gallium nitride, nearest-neighbor Vac<sub>Ga</sub>–Ge<sub>Ga</sub> pair, charge 0, spin 1, about C1 symmetry, nucleus: Ga with 4 N at 1.92 to 1.95 Å, 1.92 Å from the atom with the most spin, the lower in isotropic coupling's size of 2 such by HSE06 => nuclear quadrupole coupling constant (NQCC) of gallium-69 11.4 MHz, nuclear quadrupole coupling asymmetry η 0.72, site spin magnetisation (Voronoi-cell integration) -0.005 electrons, s-projected spin magnetization within the atom's PAW sphere -0.006 electrons, atomic p spin population ρ<sub>p</sub> (PAW sphere) -0.011 electrons, integrated d spin density inside the atomic PAW sphere 0.009 electrons